Computed values

| compound | system | functional | remark | shortest bond from adsorbate Cu to surface Cu [Å] | shortest bond from adsorbate Cu to surface Al [Å] | shortest bond from adsorbate C to surface Al [Å] | shortest bond from adsorbate O to surface Al [Å] | longest C-O bond length within the adsorbate [Å] |
|---|---|---|---|---|---|---|---|---|
| Cu(acac)2 adsorbed on Al-terminated θ-CuAl2(001) precovered with 5.5 C2H5 per nm² | 1.83 nm² cell, acac: acetylacetonate | rev-vdW-DF2 | the surface itself rearranges; the layer rearranges into a higher form than its reference, and a lower one may exist; an adsorbed state may be short-lived; it may split as it lands | 2.38 | 2.48 | 2.09 | 1.80 | 1.51 |